Li2InAlSe4 (I-4) by GGA-PBE (remark: doubtful: it includes the strain energy of another functional's geometry) => formation enthalpy -0.98 eV per atom
ordered SnW0.5Mo0.5S4 (Pmm2) by r2SCAN+rVV10 (remark: doubtful: it includes the strain energy of another functional's geometry) => formation enthalpy -0.41 eV per atom
La2CH2 (I-4m2) by GGA-PBEsol => formation enthalpy -0.08 eV per atom
As3Se2S (P-3m1) by DFT-LDA => formation enthalpy 0.03 eV per atom
InGaP2 (Cm) by GGA-PBE => formation enthalpy -0.29 eV per atom
ZnGdRbF6 (P21/m) by PBE+U => formation enthalpy -3.51 eV per atom
pyrite-type SiP2 by GGA-PBEsol => formation enthalpy -0.21 eV per atom
VN (Fm-3m) by GGA-PBEsol => formation enthalpy -1.17 eV per atom; vs measured: formation enthalpy -217.2 kJ/mol (298 K)
Mo3Ti3C4Si2 (P3m1) by AM05 => formation enthalpy -0.57 eV per atom
ordered Mg0.5Zn0.5SnO3 (Cm) by MACE-MPA-0 (machine-learned potential) => formation enthalpy -1.92 eV per atom
Ga2SnO4 (Ama2) by DFT-LDA (remark: doubtful: it includes the strain energy of another functional's geometry) => formation enthalpy -1.85 eV per atom
Ga3PAs2 (I-4m2) by LAK => formation enthalpy -0.51 eV per atom